formula & symmetry & case & method & remark & result \\
\hline
monoclinic PtNiGeSi (010) surface & P2₁/m & 3.6 Å thick film & PBE & - & surface formation energy 1.01 J m-2 \\
ordered HfSe₀.₂₅S₁.₇₅ & - & nanosheet & HSEsol & doubtful: it includes the strain energy of another functional's geometry & mixing enthalpy ΔH_mix with respect to HfSe₂ and HfS₂ in the same 2D structure 0.293 meV atom⁻¹ \\